{"compound": "a-In-Ga-Zn-O (In:Ga:Zn = 1:4:1) containing an O_i defect", "system": "charge 0, as a peroxide ion, with O bonded to Ga at 1.92 Å, Ga at 1.95 Å, and O bonded to Zn at 2.07 Å, In at 2.25 Å", "method": "DFT (r2SCAN)", "remark": "a learned potential made the glass", "d(O–O) [Å]": 1.471, "highest local vibrational mode frequency of the defect (harmonic, frozen host) [cm-1]": 900, "mean Bader atomic charge Q_B of the specified O atoms [e]": -0.71}
{"compound": "interstitial O2 in low-density a-InGaZnO4 (5.53 g/cm³)", "system": "charge -1, as a superoxide ion, with O bonded to Zn at 2.08 Å, Zn at 2.15 Å, and O bonded to Zn at 2.29 Å", "method": "DFT (r2SCAN)", "remark": "a learned potential made the glass", "d(O–O) [Å]": 1.328, "highest local vibrational mode frequency of the defect (harmonic, frozen host) [cm-1]": 1176, "mean Bader atomic charge Q_B of the specified O atoms [e]": -0.39}
{"compound": "an interstitial O2 molecule in amorphous In-Ga-Zn oxide (In:Ga:Zn = 5:1:3)", "system": "charge -2, as a peroxide ion, with O bonded to In at 2.21 Å, In at 2.48 Å, and O bonded to Zn at 2.12 Å, Zn at 2.12 Å, In at 2.37 Å", "method": "DFT (r2SCAN)", "remark": "a learned potential made the glass", "d(O–O) [Å]": 1.482, "highest local vibrational mode frequency of the defect (harmonic, frozen host) [cm-1]": 852, "mean Bader atomic charge Q_B of the specified O atoms [e]": -0.71}
{"compound": "O2_i molecule in a-In-Ga-Zn-O at an In:Ga:Zn atomic ratio of 1:1:2", "system": "charge 0, as a triplet O2 molecule, with O bonded to no metal, and O bonded to Zn at 2.36 Å, Zn at 2.44 Å", "method": "DFT (r2SCAN)", "remark": "a learned potential made the glass", "d(O–O) [Å]": 1.221, "highest local vibrational mode frequency of the defect (harmonic, frozen host) [cm-1]": 1464, "mean Bader atomic charge Q_B of the specified O atoms [e]": -0.10}
{"compound": "O2_i molecule in a-In-Ga-Zn-O at an In:Ga:Zn atomic ratio of 1:3:6", "system": "charge -2, as a peroxide ion, with O bonded to Ga at 2.07 Å, Zn at 2.27 Å, and O bonded to Zn at 2.04 Å, Ga at 2.04 Å", "method": "DFT (r2SCAN)", "remark": "a learned potential made the glass", "d(O–O) [Å]": 1.482, "highest local vibrational mode frequency of the defect (harmonic, frozen host) [cm-1]": 859, "mean Bader atomic charge Q_B of the specified O atoms [e]": -0.72}